DFT results

NiFe7 (space group Cmmm)
functional: EAM (force field)
bulk modulus B: 183 GPa

Al4NiCoRu2 (space group P4mm)
functional: r2SCAN meta-GGA
bulk modulus B: 200 GPa

Ti2MnRh2PdGa2 (space group P-4m2)
functional: DFT (PBEsol)
bulk modulus B: 208 GPa

cubic MgKCl3
functional: SevenNet-l3i5 (machine-learned potential)
bulk modulus B: 31 GPa

SnGeSi4N8 (space group I-4)
functional: r2SCAN meta-GGA
bulk modulus B: 235 GPa

ZnHg2MgTe4 (space group Pmm2)
functional: DFT (PBEsol)
bulk modulus B: 42 GPa

Bi2SbAsS6Se2 (space group P1)
functional: PET-MAD-S 1.6 (machine-learned potential)
bulk modulus B: 15 GPa

CuPt5Si (space group P4/mmm)
functional: DFT (PBEsol)
bulk modulus B: 241 GPa

Pt2Te (space group P63/mmc)
functional: DFT (PBEsol)
bulk modulus B: 172 GPa

Pb3ZrPd2 (space group Fmm2)
functional: r2SCAN meta-GGA
bulk modulus B: 87 GPa

Al3Ag4MgCa2 (space group P-4m2)
functional: DFT (PBEsol)
bulk modulus B: 64 GPa

Lu3Se2S (space group Immm)
functional: PET-MAD-S 1.6 (machine-learned potential)
bulk modulus B: 95 GPa

LaAsO3 (space group R3m)
functional: DFT (PBEsol)
bulk modulus B: 52 GPa

In3BAl2Sb6 (space group Pmm2)
functional: PET-MAD-S 1.6 (machine-learned potential)
bulk modulus B: 50 GPa

GaAlNi4Ti2 (space group P4/mmm)
functional: PET-OMat-S (machine-learned potential)
bulk modulus B: 158 GPa

GaIr2Sc (space group Fm-3m)
functional: DFT (PBEsol)
bulk modulus B: 218 GPa

HfS2Br2 (space group C2/m)
functional: PET-OMAD-S+D3(BJ) (machine-learned potential)
bulk modulus B: 28 GPa

Cu5In2 (space group Cccm)
functional: PET-OMat-S (machine-learned potential)
bulk modulus B: 94 GPa

In2Mg2S3Te2 (space group P-3m1)
functional: rev-vdW-DF2
bulk modulus B: 32 GPa

FeZnRbCsH6 (space group P3m1)
functional: PET-OMat-S (machine-learned potential)
bulk modulus B: 25 GPa

HfS2 (space group P-3m1), cell parameters taken from PtS2
functional: BEEF-vdW
remark: doubtful: it relaxed to a cell whose proportions differ from the given one's by over 8%
bulk modulus B: 42 GPa

Ir7In (space group Fm-3m), on the lattice of Pt7In
functional: DFT (PBEsol)
bulk modulus B: 249 GPa

Al3GaP3As (space group P3m1)
functional: MACE-MPA-0 (machine-learned potential)
bulk modulus B: 87 GPa

KPN2 (space group Fd-3m)
functional: PET-MAD-S 1.6+D3(BJ) (machine-learned potential)
bulk modulus B: 185 GPa

MgPb5Se3Te3 (space group P3m1)
functional: MACE-MPA-0 (machine-learned potential)
bulk modulus B: 42 GPa

PtHfGe (space group Pnma)
functional: DFT (PBEsol)
bulk modulus B: 193 GPa

In2Al4As5Bi (space group P3m1)
functional: PET-MAD-S 1.6 (machine-learned potential)
bulk modulus B: 59 GPa

GaHg2AgS2Se2 (space group Cm)
functional: SevenNet-0+D3(BJ) (machine-learned potential)
bulk modulus B: 46 GPa

Zn3Mn2Hf (space group P4/mmm)
functional: DFT (PBEsol)
remark: not the ground state
bulk modulus B: 117 GPa

Al2In3P4As (space group R3m)
functional: SevenNet-0 (machine-learned potential)
bulk modulus B: 60 GPa

CoCuK2H6 (space group P-3m1)
functional: r2SCAN meta-GGA
bulk modulus B: 31 GPa

MoInNaF6 (space group P312)
functional: DFT (PBEsol)
bulk modulus B: 23 GPa